- non-crystalline GeSe, reaction Ge-Se + NH3 → Ge-NH2 + H-Se of one molecule with one Ge-Se bond, attack on Ge bonded to 3 Se, cleaving one 2.51 Å bond to Se that bridges 2 Ge at 101°, site chosen for low product energy: PBE0-D3(BJ) on r2SCAN+rVV10 geometries (remark: barely checked against measurements; a learned potential made the glass; probably about 0.2 eV too low, to judge by coupled cluster on molecules; the attacked bond doesn't fully break) transition-state energy (relative to the free gas and the empty glass) 1.58 eV, activation barrier (from the molecule's lowest state beside the bond) 1.36 eV
- amorphous SiOCN (hydrogen content 11 at.%, cell composition Si$_{40}$O$_{40}$N$_{18}$C$_{10}$H$_{14}$), reaction Si-O + HBr → Si-Br + H-O of one molecule with one Si-O bond, breaking one 1.63 Å bond, chosen for its low saddle-point energy, between an attacked Si with 4 O ligands and a leaving O linking 2 Si at an angle of 144°: PBE0-D3(BJ) on r2SCAN+rVV10 geometries (remark: barely checked against measurements; the glass is a bond-switching model; probably about 0.2 eV too low, to judge by coupled cluster on molecules) transition-state energy (relative to the free gas and the empty glass) 0.28 eV, activation barrier (from the molecule's lowest state beside the bond) 0.93 eV
- non-crystalline As$_{2}$Se$_{3}$, reaction As-As + HCl → As-Cl + H-As of one molecule with one As-As bond, reacting bond 2.55 Å long, chosen for a low transition-state energy, attacked atom As bonded to 2 Se and 1 As, leaving atom As bonded to 1 Se and 2 As, angles 85° and 101° to the bond: PBE0-D3(BJ) on r2SCAN+rVV10 geometries (remark: barely checked against measurements; a learned potential made the glass; probably about 0.2 eV too low, to judge by coupled cluster on molecules; the highest of 2 saddles; a higher saddle may lie on the way) transition-state energy (relative to the free gas and the empty glass) 0.56 eV, activation barrier (from the molecule's lowest state beside the bond) 1.11 eV
- amorphous Y2Si2O7, reaction Y-O + NH3 → Y-NH2 + H-O of one molecule with one Y-O bond, at one 2.37 Å bond picked as typical, with the attacked Y bonded to 7 O, and the leaving O to 1 Si and 2 Y at angles of 87° and 129° to the bond: r2SCAN+rVV10 (remark: barely checked against measurements; a learned potential made the glass; other bonds change too; probably about 0.2 eV too low, to judge by coupled cluster on molecules; the search is unsure in glasses with a metal; the attacked bond doesn't fully break) transition-state energy (relative to the free gas and the empty glass) 2.48 eV, activation barrier (from the molecule's lowest state beside the bond) 0.73 eV
- non-crystalline GeSe$_{2}$, reaction Ge-Se + HBr → Ge-Br + H-Se of one molecule with one Ge-Se bond, scission of a representative 2.36 Å bond, with 4 Se around the attacked germanium and 2 Ge subtending 102° at the leaving selenium: PBE0-D3(BJ) on r2SCAN+rVV10 geometries (remark: barely checked against measurements; a learned potential made the glass; probably about 0.2 eV too low, to judge by coupled cluster on molecules) transition-state energy (relative to the free gas and the empty glass) 1.02 eV, activation barrier (from the molecule's lowest state beside the bond) 0.56 eV
- amorphous SiOₓ with x = 1.75 (modelled as Si40O70), reaction Si-Si + HBr → Si-Br + H-Si of one molecule with one Si-Si bond, at one 2.32 Å bond picked for a low transition state, with the attacked Si bonded to 3 O and 1 Si, and the leaving Si to 3 O and 1 Si at angles of 104°, 114° and 115° to the bond: r2SCAN on r2SCAN+rVV10 geometries (remark: barely checked against measurements; the glass is a bond-switching model; other bonds change too; probably about 0.2 eV too low, to judge by coupled cluster on molecules) transition-state energy (relative to the free gas and the empty glass) 1.10 eV, activation barrier (from the molecule's lowest state beside the bond) 1.20 eV
- α-cristobalite SiO$_{2}$(101) at a surface fluorine density of 4.9 nm⁻², etch step (*O)2SiF2 + Cl(g) → (*O)SiClF2 + *O• (Cl• breaking the Si-O back bond, from the Si side; once the site has reacted with 1 HF), 1.63 nm² surface cell: rev-vdW-DF2//r2SCAN+rVV10 (remark: r2SCAN+rVV10 missed its lab check on barriers; semilocal DFT tends to lower or remove radicals' barriers; without the halogen atom's spin-orbit coupling) transition-state energy (relative to the separated reactants) 1.05 eV
- hydrogenated amorphous carbon (a-C:H) with 36% H (modelled as C96H54), reaction C=C + HBr → C(Br)-CH of one molecule with one C=C bond, at one 1.35 Å bond picked for a low transition state, with the attacked C bonded to 1 H and 2 C, and the double bond's other C to 1 H and 2 C at angles of 118° and 125° to the bond: PBE0-D3(BJ) on r2SCAN+rVV10 geometries (remark: barely checked against measurements; the glass is a bond-switching model; probably about 0.2 eV too low, to judge by coupled cluster on molecules; the highest of 2 saddles) transition-state energy (relative to the free gas and the empty glass) 0.42 eV
- amorphous SiO$_{2}$ network averaging 1/6 OH group per Si atom (model stoichiometry Si$_{36}$O$_{75}$H$_{6}$), reaction Si-O + H2S → Si-SH + H-O of one molecule with one Si-O bond, scission of a representative 1.61 Å bond, with 4 O around the attacked silicon and 2 Si subtending 156° at the leaving oxygen: PBE0-D3(BJ) on r2SCAN+rVV10 geometries (remark: barely checked against measurements; the glass is a bond-switching model; probably about 0.2 eV too low, to judge by coupled cluster on molecules) transition-state energy (relative to the free gas and the empty glass) 2.28 eV, activation barrier (from the molecule's lowest state beside the bond) 2.48 eV
- non-crystalline Si$_{2}$N$_{2}$O, reaction Si-O + H2S → Si-SH + H-O of one molecule with one Si-O bond, attack on Si bonded to 1 O and 3 N, cleaving one typical 1.64 Å bond to O that bridges 2 Si at 133°: r2SCAN on r2SCAN+rVV10 geometries (remark: barely checked against measurements; a learned potential made the glass; probably about 0.2 eV too low, to judge by coupled cluster on molecules; the attacked bond doesn't fully break) transition-state energy (relative to the free gas and the empty glass) 4.20 eV
- β-Si$_{3}$N$_{4}$(0001) with 6.0 × 10¹⁴ NH$_{2}$/cm² and 6.0 × 10¹⁴ NH/cm², etch step (*N)2(*NH)SiCl + HCl(g) + H2O(g) → (*N)(*NH)SiCl2 + *NH + H2O(g) (HCl breaking the Si-N back bond (to *N), with H2O as the proton's relay), 1.50 nm² surface cell: HSE06-D3(BJ)//r2SCAN+rVV10 (remark: r2SCAN+rVV10 missed its lab check on barriers; a higher saddle may lie on the way) transition-state energy (relative to the separated reactants) 1.46 eV, reverse barrier (from an intermediate) 0.28 eV
- non-crystalline TiSi$_{2}$O$_{6}$, reaction Si-O + H2O → Si-OH + H-O of one molecule with one Si-O bond, one site selected for a low-lying product, d(Si–O) = 1.64 Å, ∠Si–O–Ti = 140°, attacked Si with 4 O neighbors, leaving O with 1 Si and 1 Ti: r2SCAN on r2SCAN+rVV10 geometries (remark: barely checked against measurements; a learned potential made the glass; probably about 0.2 eV too low, to judge by coupled cluster on molecules; the search is unsure in glasses with a metal) transition-state energy (relative to the free gas and the empty glass) 0.28 eV
- non-crystalline Nb$_{2}$O$_{5}$, reaction Nb-O + NH3 → Nb-NH2 + H-O of one molecule with one Nb-O bond, one scissile bond of 3.39 Å selected for a low-lying transition state, with 5 O around the target Nb and 2 Nb around the leaving O, whose other bonds are at 113° and 134° to it: r2SCAN on r2SCAN+rVV10 geometries (remark: barely checked against measurements; a learned potential made the glass; other bonds change too; probably about 0.2 eV too low, to judge by coupled cluster on molecules; the search is unsure in glasses with a metal; the attacked bond doesn't fully break; counted from a lower form of the glass) transition-state energy (relative to the free gas and the empty glass) 0.21 eV
- non-crystalline ZrO$_{2}$, reaction Zr-O + H2S → Zr-SH + H-O of one molecule with one Zr-O bond, minimum encountered when sampling such bonds: rev-vdW-DF2 on r2SCAN+rVV10 geometries (remark: barely checked against measurements; a learned potential made the glass; probably about 0.2 eV too low, to judge by coupled cluster on molecules; the search is unsure in glasses with a metal; the molecule may have easier ways to react; the attacked bond doesn't fully break) transition-state energy (relative to the free gas and the empty glass) 1.06 eV
- amorphous ZrSiO4, reaction Si-O + H2 → Si-H + H-O of one molecule with one Si-O bond, at one 1.61 Å bond picked for a low transition state, with the attacked Si bonded to 4 O, and the leaving O to 1 Si and 1 Zr at an angle of 126° to the bond: r2SCAN on r2SCAN+rVV10 geometries (remark: barely checked against measurements; a learned potential made the glass; other bonds change too; probably about 0.2 eV too low, to judge by coupled cluster on molecules; the search is unsure in glasses with a metal; the attacked bond doesn't fully break) transition-state energy (relative to the free gas and the empty glass) 1.46 eV, activation barrier (from the molecule's lowest state beside the bond) 1.37 eV
- non-crystalline LaAlO$_{3}$, reaction Al-O + CH3OH → Al-OCH3 + H-O of one molecule with one Al-O bond, at a representative 1.75 Å Al–O bond, attacked Al coordinated by 4 O, leaving O by 2 Al and 2 La at 85°, 121° and 126° to the bond: r2SCAN+rVV10 (remark: barely checked against measurements; a learned potential made the glass; other bonds change too; probably about 0.2 eV too low, to judge by coupled cluster on molecules; the search is unsure in glasses with a metal; the attacked bond doesn't fully break; a higher saddle may lie on the way) transition-state energy (relative to the free gas and the empty glass) 2.99 eV
- amorphous CaMgSi2O6, reaction Si-O + HF → Si-F + H-O of one molecule with one Si-O bond, at one 1.6 Å bond picked for a low transition state, with the attacked Si bonded to 4 O, and the leaving O to 1 Si and 2 Ca at angles of 94° and 134° to the bond: rev-vdW-DF2 on r2SCAN+rVV10 geometries (remark: barely checked against measurements; a learned potential made the glass; other bonds change too; probably about 0.2 eV too low, to judge by coupled cluster on molecules; the search is unsure in glasses with a metal; the attacked bond doesn't fully break) transition-state energy (relative to the free gas and the empty glass) -0.19 eV
- hydroxylated β-Ga2O3(010), with 5.8 terminal OH and 5.8 bridging OH per nm², reaction O-H* + Sn(OMe)4 → O-Sn(OMe)3* + MeOH (first ligand exchange), 1.37 nm² cell: ωB97M-V//r2SCAN+rVV10 (remark: r2SCAN+rVV10 missed its lab check on barriers; a higher saddle may lie on the way) transition-state energy (relative to the separated reactants) -2.18 eV, reverse barrier (from the adsorbed products) 0.05 eV
- dimer-reconstructed Si(100)-(2×1) surface with each dimer atom capped by one H, etch step (*Si)SiCl3 + Cl(g) → *Si• + SiCl4(g) (Cl• breaking the last Si-Si back bond; once the site has reacted with 2 HCl), 1.18 nm² surface cell: HSE06-D3(BJ)//r2SCAN+rVV10 (remark: this method missed its lab check on barriers; a barrierless path may exist; its electronic state is in doubt; semilocal DFT tends to lower or remove radicals' barriers; the path was followed in a higher electronic state; without the halogen atom's spin-orbit coupling) transition-state energy (relative to the separated reactants) 0.28 eV
- dimer-reconstructed Ge(100)-(2×1) surface with each dimer atom capped by one Br, etch step (*Ge)2GeBr2 + Br(g) → (*Ge)GeBr3 + *Ge• (Br• breaking the Ge-Ge back bond; once the site has reacted with 1 Br2), 1.28 nm² surface cell: r2SCAN+rVV10 (remark: this method missed its lab check on barriers; includes the strain of a crowded layer; its electronic state is in doubt; one ligand starts as a bridge to another atom; other bonds change too; semilocal DFT tends to lower or remove radicals' barriers; without the halogen atom's spin-orbit coupling) transition-state energy (relative to the separated reactants) -0.15 eV
- Si$_{30}$C$_{10}$O$_{55}$H$_{30}$ model of organosilicate glass (SiCOH) with a methyl-to-silicon ratio of 1:3, reaction Si-O + CH3OH → Si-OCH3 + H-O of one molecule with one Si-O bond, minimum encountered when sampling such bonds: PBE0-D3(BJ) on r2SCAN+rVV10 geometries (remark: barely checked against measurements; the glass is a bond-switching model; probably about 0.2 eV too low, to judge by coupled cluster on molecules) transition-state energy (relative to the free gas and the empty glass) 0.33 eV
- non-crystalline Al$_{2}$SiO$_{5}$, reaction Si-O + H2 → Si-H + H-O of one molecule with one Si-O bond, scission of a representative 1.61 Å bond, with 4 O around the attacked silicon and 2 Si subtending 144° at the leaving oxygen: rev-vdW-DF2 on r2SCAN+rVV10 geometries (remark: barely checked against measurements; a learned potential made the glass; other bonds change too; probably about 0.2 eV too low, to judge by coupled cluster on molecules; the search is unsure in glasses with a metal) transition-state energy (relative to the free gas and the empty glass) 2.54 eV, activation barrier (from the molecule's lowest state beside the bond) 2.65 eV
- non-crystalline GeO$_{2}$, reaction Ge-O + CH3OH → Ge-OCH3 + H-O of one molecule with one Ge-O bond, scission of a representative 1.76 Å bond, with 4 O around the attacked germanium and 2 Ge subtending 126° at the leaving oxygen: r2SCAN on r2SCAN+rVV10 geometries (remark: barely checked against measurements; a learned potential made the glass; probably about 0.2 eV too low, to judge by coupled cluster on molecules; the attacked bond doesn't fully break) transition-state energy (relative to the free gas and the empty glass) 1.22 eV, activation barrier (from the molecule's lowest state beside the bond) 1.54 eV
- B-doped silica glass with B/Si = 4/15 (simulated as Si$_{30}$B$_{8}$O$_{72}$), reaction B-O + H2 → B-H + H-O of one molecule with one B-O bond, for cleavage of one typical 1.37 Å bond between the B under attack (bound to 3 O) and the departing O (bound to 1 B and 1 Si, bond angle 118°): rev-vdW-DF2 on r2SCAN+rVV10 geometries (remark: barely checked against measurements; the glass is a bond-switching model; probably about 0.2 eV too low, to judge by coupled cluster on molecules; the attacked bond doesn't fully break) transition-state energy (relative to the free gas and the empty glass) 2.05 eV, activation barrier (from the molecule's lowest state beside the bond) 1.49 eV
- hydrogenated amorphous silicon carbonitride (a-SiCN:H, 21 at.% H, Si$_{46}$N$_{32}$C$_{26}$H$_{28}$ cell), reaction Si-C + HCl → Si-Cl + H-C of one molecule with one Si-C bond, for one 1.94 Å bond picked to give a low-energy transition state, where C bonded to 4 Si (at 85°, 91° and 134° to the bond) is displaced from Si bonded to 2 N and 2 C: r2SCAN+rVV10 (remark: barely checked against measurements; the glass is a bond-switching model; this glass's gap and easiest reactions may be those of defects; probably about 0.2 eV too low, to judge by coupled cluster on molecules; the highest of 2 saddles; a higher saddle may lie on the way) transition-state energy (relative to the free gas and the empty glass) 0.75 eV, activation barrier (from the molecule's lowest state beside the bond) 1.34 eV
- non-crystalline La$_{2}$Si$_{2}$O$_{7}$, reaction La-O + NH3 → La-NH2 + H-O of one molecule with one La-O bond, attack at the La of one LaO8 unit, on a typical 2.43 Å bond whose leaving O is linked to 1 Si and 2 La at 108° and 157° to it: r2SCAN on r2SCAN+rVV10 geometries (remark: barely checked against measurements; a learned potential made the glass; other bonds change too; probably about 0.2 eV too low, to judge by coupled cluster on molecules; the search is unsure in glasses with a metal; includes a lasting rearrangement of the glass; a higher saddle may lie on the way) transition-state energy (relative to the free gas and the empty glass) 1.60 eV
- amorphous InGaZnO4, reaction Ga-O + H2O → Ga-OH + H-O of one molecule with one Ga-O bond, at one 1.84 Å bond picked as typical, with the attacked Ga bonded to 4 O, and the leaving O to 2 Ga and 1 Zn at angles of 118° and 122° to the bond: rev-vdW-DF2 on r2SCAN+rVV10 geometries (remark: barely checked against measurements; a learned potential made the glass; other bonds change too; probably about 0.2 eV too low, to judge by coupled cluster on molecules; the search is unsure in glasses with a metal; the attacked bond doesn't fully break; includes a lasting rearrangement of the glass) transition-state energy (relative to the free gas and the empty glass) 1.55 eV
- amorphous Al3O3N, reaction Al-O + NH3 → Al-NH2 + H-O of one molecule with one Al-O bond, mean over 3 typical bonds: r2SCAN on r2SCAN+rVV10 geometries (remark: barely checked against measurements; a learned potential made the glass; probably about 0.2 eV too low, to judge by coupled cluster on molecules; the search is unsure in glasses with a metal; at some sites the attacked bond doesn't fully break; at some sites it includes a lasting rearrangement of the glass; at some sites a higher saddle may lie on the way) transition-state energy (relative to the free gas and the empty glass) 3.49 eV
- amorphous Hf2Si2O5N2, reaction Si-O + HCl → Si-Cl + H-O of one molecule with one Si-O bond, at one 1.61 Å bond picked for a low transition state, with the attacked Si bonded to 3 O and 1 N, and the leaving O to 2 Si at an angle of 176° to the bond: r2SCAN+rVV10 (remark: barely checked against measurements; a learned potential made the glass; probably about 0.2 eV too low, to judge by coupled cluster on molecules; the search is unsure in glasses with a metal; the attacked bond doesn't fully break; a higher saddle may lie on the way) transition-state energy (relative to the free gas and the empty glass) 0.91 eV
- non-crystalline Ta$_{2}$O$_{5}$, reaction Ta-O + HCl → Ta-Cl + H-O of one molecule with one Ta-O bond, one scissile bond of 2.01 Å selected for a low-lying transition state, with 5 O around the target Ta and 3 Ta around the leaving O, whose other bonds are at 100° and 141° to it: r2SCAN+rVV10 (remark: barely checked against measurements; a learned potential made the glass; probably about 0.2 eV too low, to judge by coupled cluster on molecules; the search is unsure in glasses with a metal; the attacked bond doesn't fully break) transition-state energy (relative to the free gas and the empty glass) 0.29 eV, activation barrier (from the molecule's lowest state beside the bond) 0.28 eV
- non-crystalline Ta$_{3}$N$_{5}$, reaction Ta-N + NH3 → Ta-NH2 + H-N of one molecule with one Ta-N bond, at one representative 2.04 Å Ta–N bond, attacked Ta coordinated by 6 N, leaving N by 4 Ta at 99°, 112° and 127° to that bond: r2SCAN on r2SCAN+rVV10 geometries (remark: barely checked against measurements; a learned potential made the glass; other bonds change too; probably about 0.2 eV too low, to judge by coupled cluster on molecules; the search is unsure in glasses with a metal; the attacked bond doesn't fully break) transition-state energy (relative to the free gas and the empty glass) 3.19 eV
- organosilicate glass (SiCOH) with CH2 as a quarter of its bridges (modelled as Si32C16O48H32), reaction Si-O + CH3OH → Si-OCH3 + H-O of one molecule with one Si-O bond, at one 1.62 Å bond picked as typical, with the attacked Si bonded to 3 O and 1 C, and the leaving O to 2 Si at an angle of 133° to the bond: r2SCAN on r2SCAN+rVV10 geometries (remark: barely checked against measurements; the glass is a bond-switching model; probably about 0.2 eV too low, to judge by coupled cluster on molecules; the highest of 2 saddles) transition-state energy (relative to the free gas and the empty glass) 2.26 eV, activation barrier (from the molecule's lowest state beside the bond) 2.62 eV